r2SCAN+U gives K5V3F14 (space group P4/mnc) a cell volume per atom of 15.3 Å^3/atom.

DFT-r2SCAN predicts that cubic In3La (space group Pm-3m) has a bulk modulus B of 55 GPa.